Computed values

Calculations on an O atom (bonded to 2 In, 1 Ga and 1 Zn; to 2 In and 1 Ga without the defect; 3.44 Å from the defect) at an O vacancy (charge 0; the missing O was bonded to 3 In and 1 Ga; nearest metals In at 1.5 Å, In at 2.1 Å, Ga at 2.5 Å, In at 2.8 Å and Ga at 3.5 Å) in InGaZnO4 in the amorphous phase with LAK on r2SCAN geometries (remark: such values missed their lab check; a learned potential made the glass) yield a ¹⁷O quadrupole coupling C_Q (eQV_zz/h) of 2.76 MHz.